Simulation summary

With transition-state theory on optB88-vdW//r²SCAN+rVV10, we obtain for the reaction O-H* + MoCl5 → O-MoCl4* + HCl at a full inhibitor layer of methanesulfonic acid (bound by MeSO3H + OH* → CH3SO3* + H2O; 3.6 per nm²) on a-Al2O3 slab with 7.2 surface OH per nm² (A = 1.11 nm², P = 10 Pa) (remark: not checked against measurements; a surface atom is drawn up, over an unknown barrier; an unconfirmed saddle; one patch of a glass that a learned potential made; other bonds change too; the slab has a lower form; with estimated vibrations) a log10(r_net / s⁻¹) per site at 250 °C, competing reactions neglected of -9.1, a log10(r_net / s⁻¹) per site at 400 °C, competing reactions neglected of -7.6 and a log10(r_net / s⁻¹) per site at 550 °C, competing reactions neglected of -6.6. Calculations on the reaction HfCp(NMe2)3 → C11H22HfN3* + H* (by C-H scission; HfCp(NMe2)3 = (cyclopentadienyl)tris(dimethylamido)hafnium) at a full inhibitor layer of hexanethiol (bound by HexSH → C6H13S* + ½ H2; 6.1 per nm²) on bare Cu(111) (1.48 nm² cell, gas at 10 Pa) with transition-state theory on optB88-vdW//r²SCAN+rVV10 (remark: not checked against measurements; a surface atom is drawn up, over an unknown barrier; from a constrained structure, not a true saddle; its electronic state is in doubt; the final products' energy is unknown; with estimated vibrations) yield a log10(r_net / s⁻¹) per site at 150 °C, competing reactions neglected of -48.8, a log10(r_net / s⁻¹) per site at 250 °C, competing reactions neglected of -40.0 and a log10(r_net / s⁻¹) per site at 350 °C, competing reactions neglected of -34.0. With transition-state theory on rev-vdW-DF2//r²SCAN+rVV10, we obtain for the reaction IMe → C5H7N2* + H* (by C-H scission; IMe = 1,3-dimethylimidazol-2-ylidene) on bare molybdenum(110) (A = 1.12 nm², P = 10 Pa) (remark: this method missed its lab check on sticking probabilities; assumes that the H is carried off) a log10(r_net / s⁻¹) per site at 150 °C, competing reactions neglected of 3.5, a log10(r_net / s⁻¹) per site at 250 °C, competing reactions neglected of 4.3, a log10(r_net / s⁻¹) per site at 350 °C, competing reactions neglected of 4.3 and a log10(r_net / s⁻¹) per site at 450 °C, competing reactions neglected of 4.3. Calculations on the reaction [C11H19O2]* + Ru(EtCp)2 → EtCp* + [C11H19O2]Ru(EtCp) (Ru(EtCp)2 = bis(ethylcyclopentadienyl)ruthenium) at a full inhibitor layer of 2,2,6,6-tetramethyl-3,5-heptanedione (enol) (bound by Hthd + OH* → C11H19O2* + H2O; 1.4 per nm²) on a-SiO2 slab with 4.1 surface OH per nm² (A = 1.45 nm², P = 10 Pa) with transition-state theory on optB88-vdW//r²SCAN+rVV10 (remark: not checked against measurements; a structure isn't fully relaxed; from a constrained structure, not a true saddle; one patch of a glass that a learned potential made; the final products' energy is unknown; the reference layer relaxed to a lower form; the slab has a lower form; with estimated vibrations) yield a log10(r_net / s⁻¹) per site at 150 °C, competing reactions neglected of -85.1, a log10(r_net / s⁻¹) per site at 250 °C, competing reactions neglected of -69.5 and a log10(r_net / s⁻¹) per site at 350 °C, competing reactions neglected of -58.8. With transition-state theory on optB88-vdW//r²SCAN+rVV10, we obtain for the reaction Zr(NMe2)4 → Zr(NMe2)3* + NMe2* (with further changes of bonds; Zr(NMe2)4 = tetrakis(dimethylamido)zirconium) on OH-covered Cu2O(100) (5.6 bridging OH per nm²), a model for native Cu oxide (A = 1.43 nm², P = 10 Pa) (remark: r2SCAN+rVV10 missed its lab check on sticking probabilities; crowded by its periodic images; includes a rearrangement of the surface; other bonds change too; the product can fall back, so it assumes a further step that takes 1 s; the saddle may be that of another motion; with estimated vibrations) a log10(r_net / s⁻¹) per site at 150 °C, competing reactions neglected of 2.7, a log10(r_net / s⁻¹) per site at 250 °C, competing reactions neglected of -1.5, a log10(r_net / s⁻¹) per site at 350 °C, competing reactions neglected of -4.3 and a log10(r_net / s⁻¹) per site at 450 °C, competing reactions neglected of -6.3. Calculations on the reaction O-H* + SiMe3(NMe2) → O-SiMe3* + HNMe2 (SiMe3(NMe2) = (dimethylamino)trimethylsilane) on aminated (001) surface of monoclinic HfO2 with bridging NH2 and OH densities of 3.8 and 3.8 nm⁻², respectively (A = 1.06 nm², P = 10 Pa) with transition-state theory on r²SCAN+rVV10 (remark: this method missed its lab check on sticking probabilities; a lower path may exist; the slab has a lower form; with estimated vibrations) yield a log10(r_net / s⁻¹) per site at 150 °C, competing reactions neglected of -20.9, a log10(r_net / s⁻¹) per site at 250 °C, competing reactions neglected of -17.4, a log10(r_net / s⁻¹) per site at 350 °C, competing reactions neglected of -15.0 and a log10(r_net / s⁻¹) per site at 450 °C, competing reactions neglected of -13.2. Calculations on the reaction [C5H7O2]* + MoF6 → F* + [C5H7O2]MoF5* at a full inhibitor layer of acetylacetone (enol) (bound by Hacac → C5H7O2* + ½ H2; 3.4 per nm²) on bare TiN(100) (1.78 nm² cell, gas at 10 Pa) with transition-state theory on rev-vdW-DF2//r²SCAN+rVV10 (remark: not checked against measurements; each molecule is taken to wait as the bound ion; from a constrained structure, not a true saddle; its electronic state is in doubt; the adsorbed precursor is ionized, so this holds only at about one per cell; the final products' energy is unknown; with estimated vibrations) yield a log10(r_net / s⁻¹) per site at 250 °C, competing reactions neglected of -19.3, a log10(r_net / s⁻¹) per site at 400 °C, competing reactions neglected of -12.5 and a log10(r_net / s⁻¹) per site at 550 °C, competing reactions neglected of -9.6. With transition-state theory on optB88-vdW//r²SCAN+rVV10, we obtain for the reaction N-H* + HfCp2Cl2 → N-Hf(C5H5)2Cl* + HCl (HfCp2Cl2 = dichlorobis(cyclopentadienyl)hafnium) at a full inhibitor layer of acetic acid (bound by AcOH + NH2* → C2H3O2* + NH3; 4.3 per nm²) on non-crystalline Si3N4 with 4.3 surface NH2 and 4.3 surface NH per square nanometer (A = 1.16 nm², P = 10 Pa) (remark: not checked against measurements; a higher saddle may lie on the way; a spectator ligand has slipped on or left its metal; its edge-sharing tetrahedra may be unusually reactive; one patch of a glass that a learned potential made; the slab has a lower form; with estimated vibrations) a log10(r_net / s⁻¹) per site at 150 °C, competing reactions neglected of -33.0, a log10(r_net / s⁻¹) per site at 250 °C, competing reactions neglected of -27.1 and a log10(r_net / s⁻¹) per site at 350 °C, competing reactions neglected of -23.2. With transition-state theory on optB88-vdW//r²SCAN+rVV10, we obtain for the reaction Ru(dmbd)(CO)3 → Ru(dmbd)(CO)2* + CO* (Ru(dmbd)(CO)3 = tricarbonyl(2,3-dimethylbutadiene)ruthenium) on clean (001) surface of C54-type TiSi2 (A = 1.57 nm², P = 10 Pa) (remark: r2SCAN+rVV10 missed its lab check on sticking probabilities; other bonds change too; the product can fall back, so it assumes a further step that takes 1 s; the slab has a lower form) a log10(r_net / s⁻¹) per site at 150 °C, competing reactions neglected of 0.4, a log10(r_net / s⁻¹) per site at 250 °C, competing reactions neglected of 0.1, a log10(r_net / s⁻¹) per site at 350 °C, competing reactions neglected of 0.0 and a log10(r_net / s⁻¹) per site at 450 °C, competing reactions neglected of -0.2. With transition-state theory on r²SCAN+rVV10, we obtain for the reaction [C2H3O2]* + Hf(MeCp)2Me(OMe) → Me* + [C2H3O2]Hf(MeCp)2(OMe)* (Hf(MeCp)2Me(OMe) = methoxo(methyl)bis(methylcyclopentadienyl)hafnium) at a full inhibitor layer of acetic acid (bound by AcOH → C2H3O2* + ½ H2; 7.4 per nm²), less one molecule per cell, on bare W(110) (1.48 nm² cell, gas at 10 Pa) (remark: not checked against measurements; from a constrained structure, not a true saddle; the final products' energy is unknown; with estimated vibrations) a log10(r_net / s⁻¹) per site at 150 °C, competing reactions neglected of -50.7, a log10(r_net / s⁻¹) per site at 250 °C, competing reactions neglected of -42.0 and a log10(r_net / s⁻¹) per site at 350 °C, competing reactions neglected of -36.1. Calculations on the reaction Ru(EtCp)2 → C14H17Ru* + H* (by C-H scission; Ru(EtCp)2 = bis(ethylcyclopentadienyl)ruthenium) at a full inhibitor layer of ethanethiol (bound by EtSH → C2H5S* + ½ H2; 6.3 per nm²), less one molecule per cell, on bare Ru(0001) (1.57 nm² cell, gas at 10 Pa) with transition-state theory on optB88-vdW//r²SCAN+rVV10 (remark: not checked against measurements; an unconfirmed saddle; assumes that the H is carried off; with estimated vibrations) yield a log10(r_net / s⁻¹) per site at 150 °C, competing reactions neglected of -5.0, a log10(r_net / s⁻¹) per site at 250 °C, competing reactions neglected of -4.4 and a log10(r_net / s⁻¹) per site at 350 °C, competing reactions neglected of -3.9. With transition-state theory on optB88-vdW//r²SCAN+rVV10, we obtain for the reaction C2H3O2* + H2 → AcOH + H* at a full inhibitor layer of acetic acid (bound by AcOH + OH* → C2H3O2* + H2O; 4.5 per nm²) on hydroxylated monoclinic ZrO2(-111), with 4.5 bridging OH per nm² (1.33 nm² cell, gas at 10 Pa) (remark: r2SCAN+rVV10 missed its lab check on layers' densities and losses; an unconfirmed saddle; the loss may only thin the layer; with estimated vibrations) a log10(r_net / s⁻¹) per site at 150 °C, competing reactions neglected of -20.7, a log10(r_net / s⁻¹) per site at 250 °C, competing reactions neglected of -15.2, a log10(r_net / s⁻¹) per site at 350 °C, competing reactions neglected of -11.6 and a log10(r_net / s⁻¹) per site at 450 °C, competing reactions neglected of -8.9. With transition-state theory on optB88-vdW//r²SCAN+rVV10, we obtain for the reaction O-H* + MoCl5 → O-MoCl4* + HCl at a full inhibitor layer of butylphosphonic acid (bound by BuPO3H2 + OH* → PC4H10O3* + H2O; 1.4 per nm²) on model native oxide of W: a-WO3, 4.1 OH nm⁻² (A = 1.46 nm², P = 10 Pa) (remark: not checked against measurements; from a constrained structure, not a true saddle; one patch of a glass that a learned potential made; the products lie above the transition state; the separated products may be too high; with estimated vibrations) a log10(r_net / s⁻¹) per site at 250 °C, competing reactions neglected of -1.6, a log10(r_net / s⁻¹) per site at 400 °C, competing reactions neglected of -0.9 and a log10(r_net / s⁻¹) per site at 550 °C, competing reactions neglected of -0.5. Calculations on the reaction Si-H* + Ru(cymene)(chd) → Si-Ru(chd)(cymene·H)* (Ru(cymene)(chd) = (1,3-cyclohexadiene)(p-cymene)ruthenium) on Si(100)-2×1:H, with a single H on every dimer atom (A = 1.18 nm², P = 10 Pa) with transition-state theory on rev-vdW-DF2//r²SCAN+rVV10 (remark: this method missed its lab check on sticking probabilities; a higher saddle may lie on the way; a lower path may exist; crowded by its periodic images; the product can fall back, so it assumes a further step that takes 1 s; the product is barely a minimum; with estimated vibrations) yield a log10(r_net / s⁻¹) per site at 150 °C, competing reactions neglected of -17.8, a log10(r_net / s⁻¹) per site at 250 °C, competing reactions neglected of -17.2, a log10(r_net / s⁻¹) per site at 350 °C, competing reactions neglected of -16.7 and a log10(r_net / s⁻¹) per site at 450 °C, competing reactions neglected of -16.4. Calculations on the reaction HfCp(OMe)3 → HfC8H14O3(H)* (in which the surface's O-H bond parts, with what it took from the surface in brackets; HfCp(OMe)3 = (cyclopentadienyl)trimethoxohafnium) on amorphous Ta2O5 with 4.7 OH per nm² (1.27 nm² cell, gas at 10 Pa) with transition-state theory on r²SCAN+rVV10 (remark: this method missed its lab check on sticking probabilities; from a constrained structure, not a true saddle; includes a rearrangement of the surface; one patch of a glass that a learned potential made; the product can fall back, so it assumes a further step that takes 1 s; the slab has a lower form; with estimated vibrations) yield a log10(r_net / s⁻¹) per site at 150 °C, competing reactions neglected of 0.8, a log10(r_net / s⁻¹) per site at 250 °C, competing reactions neglected of 0.8, a log10(r_net / s⁻¹) per site at 350 °C, competing reactions neglected of -1.6 and a log10(r_net / s⁻¹) per site at 450 °C, competing reactions neglected of -4.1. Calculations on the reaction O-H* + MoCl5 → O-MoCl4* + HCl at a full inhibitor layer of ethanol (bound by EtOH + OH* → C2H5O* + H2O; 3.4 per nm²), less one molecule per cell, on amorphous MoO3 with 4.1 × 10¹⁴ OH/cm² (model of Mo native oxide) (A = 1.46 nm², P = 10 Pa) with transition-state theory on optB88-vdW//r²SCAN+rVV10 (remark: not checked against measurements; a structure isn't fully relaxed; from a constrained structure, not a true saddle; its electronic state is in doubt; one patch of a glass that a learned potential made; the separated products may be too high; the top may be a constrained point on the way into the layer; with estimated vibrations) yield a log10(r_net / s⁻¹) per site at 250 °C, competing reactions neglected of 4.1, a log10(r_net / s⁻¹) per site at 400 °C, competing reactions neglected of 4.1 and a log10(r_net / s⁻¹) per site at 550 °C, competing reactions neglected of 4.0.